Within r²SCAN, the (101) surface plane of tetragonal SrPd2Si2 (space group #139) (top layer Pd, then Si) is found to have a work function of 4.9 eV.

An oxygen interstitial (O_{i}) in monoclinic La2O2(SO4) (space group #15) (optimal growth conditions for forming the defect) was studied in r2SCAN with HSE06 band edges, where its formation energy with Fermi level in mid gap equals 1.79 eV.

The (001) surface plane of monoclinic Cu5Sn2Te7 (space group #5) (top layer half a layer of Cu, then Te) was studied in r2SCAN+rVV10, where its work function equals 5.0 eV.

Ta as a dilute alloying solute in tetragonal EuZn2Ge2 (space group #129) was studied in r²SCAN (remark: it replaces Zn; with a chemical potential of -0.2 eV for the replaced atom), where its heat of solution from its element equals 0.39 eV.

Within HSE, the strontium-strontium pair (Sr_{La}–Sr_{La}) in hexagonal La2O3 (remark: the host may rearrange around Sr_La–Sr_La(+1); a lower state of Sr_La–Sr_La(+1) may be missing; the host may rearrange around Sr_La(+1)) is found to have a binding energy (positive if they attract) (Sr_La(0) + Sr_La(+1) → Sr_La–Sr_La(+1)) of 1.51 eV.

Within r²SCAN, the (110) surface of Ni8Ir (space group I4/mmm) (ending in 3 Ni over Ni2Ir) is found to have an outer atoms move out from slab middle (Ni) of -0.07 Å.

Within r2SCAN+rVV10 with HSE06 band edges, F on Te's site in Ag2HgGeTe2S2 (space group C2) is found to have a transition level above valence band (+1/0) of 0.85 eV and a transition level below conduction band (+1/0) of 0.01 eV.

The (100) surface plane of orthorhombic Na2BaAl4Si4O16 (space group #45) (top layer O (out of AlO3), then Si, AlO2 (out of AlO3) and 2 O) was studied in r²SCAN, where its outer atoms move out from slab middle (O) equals -0.56 Å.